Calculated properties

Compound; Symmetry; Case; Method; Result
Zr2CN; P63/mmc, No. 194; same cell size and shape as Nb2CN; PBEsol; DOS near E_F (about ±0.2 eV) 0.350 states/eV per atom
VReSb4; Cm, No. 8; -; TM; DOS near E_F (about ±0.2 eV) 0.492 states/eV per atom
SrMgAu2Ga2; P-3m1, No. 164; -; HSEsol+SOC; DOS near E_F (about ±0.2 eV) 0.298 states/eV per atom
ZrTiNi2Ge4; P4mm; at 10 GPa; rev-vdW-DF2; DOS near E_F (about ±0.2 eV) 0.664 states/eV per atom
RhPd5; P4/mmm, No. 123; biaxially strained by -2% in the (100) plane; PBEsol; "DOS near E_F (about ±0.2 eV) 1.917 states/eV per atom; strain energy 11.05 meV per atom; mean in-plane stress (negative in compression) -6.106 GPa"
ScPdPtZn; F-43m, No. 216; -; r2SCAN; "DOS near E_F (about ±0.2 eV) 0.476 states/eV per atom; average v_F 6.360 10⁵ m/s; polarization-averaged intraband plasma energy 6.182 eV; directionally averaged resistivity–mean free path product 9.114 10⁻¹⁶ Ω m²"
IrRh2; P-3m1; -; vdW-DF2; "DOS near E_F (about ±0.2 eV) 1.483 states/eV per atom; average v_F 4.528 10⁵ m/s"
scandium dioxide (ScO2); P-1, No. 2; +3% axial strain in the [001] direction; WC; DOS near E_F (about ±0.2 eV) 0.311 states/eV per atom
Ru3Zn2Si; Cmmm, No. 65; same cell size and shape as Ru3Al2Si; PBEsol; DOS near E_F (about ±0.2 eV) 0.988 states/eV per atom
HfAgGa; P-6m2, No. 187; -; LDA; "DOS near E_F (about ±0.2 eV) 0.568 states/eV per atom; average v_F 4.524 10⁵ m/s"
Ti2Ag2InGa; P-6m2, No. 187; -; r2SCAN; "DOS near E_F (about ±0.2 eV) 0.882 states/eV per atom; polarization-averaged intraband plasma energy 3.916 eV; in-plane Drude plasma frequency 2.570 eV; c-axis Drude plasma frequency 5.726 eV; directionally averaged resistivity–mean free path product 11.10 10⁻¹⁶ Ω m²; bulk resistivity × MFP, basal plane 24.24 10⁻¹⁶ Ω m²"
Cd3Zn2Al; Cmmm, No. 65; -; LDA; DOS near E_F (about ±0.2 eV) 0.300 states/eV per atom
NbPd2P2; P-3m1, No. 164; -; HISS; DOS near E_F (about ±0.2 eV) 0.370 states/eV per atom
Hf2ScN; P63/mmc, No. 194; +2.4% strain along the [11-20] axis, no transverse cell relaxation; LDA; DOS near E_F (about ±0.2 eV) 1.036 states/eV per atom
Al4GaN4As; Imm2; -; vdW-DF-cx; DOS near E_F (about ±0.2 eV) 0.112 states/eV per atom
BaPdLiGa; R3m; on the lattice of BaPdCuGa; MS1; "DOS near E_F (about ±0.2 eV) 0.706 states/eV per atom; average v_F 3.534 10⁵ m/s"
HfGe2; Fddd; -; HSE06; DOS near E_F (about ±0.2 eV) 0.304 states/eV per atom
Au3Ag4; Immm, No. 71; +3.6% axial strain in the [010] direction; LDA; DOS near E_F (about ±0.2 eV) 0.251 states/eV per atom
Pd3CuGa2; P4/mmm; -; HSE12s; DOS near E_F (about ±0.2 eV) 0.308 states/eV per atom
Sn2Ge3; R3m, No. 160; -; r2SCAN; DOS near E_F (about ±0.2 eV) 0.033 states/eV per atom
TaRh2; Cmmm; +1.6% biaxial strain in the (001) plane; r²SCAN-L; "DOS near E_F (about ±0.2 eV) 0.482 states/eV per atom; strain energy 7.728 meV per atom; mean in-plane stress (negative in compression) 5.322 GPa"
V4CrNi; P4/mmm; -; LDA (VWN); DOS near E_F (about ±0.2 eV) 1.299 states/eV per atom
Ti2Cu2Si2AsP; P4mm, No. 99; -; LDA; DOS near E_F (about ±0.2 eV) 0.289 states/eV per atom
PdCuIn2; P4/mmm, No. 123; -; MGGAC; "DOS near E_F (about ±0.2 eV) 0.263 states/eV per atom; average v_F 10.16 10⁵ m/s"
Y3InN; Pm-3m, No. 221; -; PBEsol; "DOS near E_F (about ±0.2 eV) 0.379 states/eV per atom; Hill-averaged shear modulus G_H 70.08 GPa; polycrystalline Young's modulus (Hill) 168.5 GPa; second-order elastic constant C11 193.6 GPa; second-order elastic constant C12 44.70 GPa; second-order elastic constant C44 67.30 GPa"
TaHf2Mo3Al2; C2, No. 5; -; r²SCAN+D3(BJ)-ATM; DOS near E_F (about ±0.2 eV) 1.007 states/eV per atom
MgZr3N; Pmmm, No. 47; biaxially strained by -3.6% in the (100) plane, cell otherwise fixed; PBEsol; "DOS near E_F (about ±0.2 eV) 0.536 states/eV per atom; strain energy 44.99 meV per atom; mean in-plane stress (negative in compression) -11.85 GPa"
Ba3Ca; Fm-3m, No. 225; -; HSE06; "DOS near E_F (about ±0.2 eV) 1.378 states/eV per atom; average v_F 2.186 10⁵ m/s"
AuZn5; P-62m; -1.5% biaxial strain in the (0001) plane, other dimensions held; HSE06; "DOS near E_F (about ±0.2 eV) 0.146 states/eV per atom; strain energy 4.525 meV per atom; mean in-plane stress (negative in compression) -3.330 GPa"
Y2Au3Si; R-3m, No. 166; -; PBEsol; "DOS near E_F (about ±0.2 eV) 0.629 states/eV per atom; Hill-averaged shear modulus G_H 43.82 GPa; polycrystalline Young's modulus (Hill) 117.2 GPa; second-order elastic constant C11 184.2 GPa; second-order elastic constant C12 98.00 GPa; second-order elastic constant C13 84.45 GPa"
VIr2Zn; P4/mmm, No. 123; biaxially strained by -2% in the (001) plane; r²SCAN+rVV10; "DOS near E_F (about ±0.2 eV) 0.736 states/eV per atom; average v_F 5.109 10⁵ m/s"
PtNi4Al5; P4/mmm, No. 123; -; rSCAN; DOS near E_F (about ±0.2 eV) 0.389 states/eV per atom